Computed values

| Crystal | Case | Method | Distance from the K atom to its nearest neighbour, As (charge -2) [Å] | Displacement of the K atom from the lattice site (charge -2) [Å] |
|---|---|---|---|---|
| luzonite-type Ga<sub>0.75</sub>Al<sub>0.25</sub>As | potassium incorporated on the gallium sublattice (K<sub>Ga</sub>), ordered phase of the alloy | DD-RSH-CAM | 2.89 | 0.86 |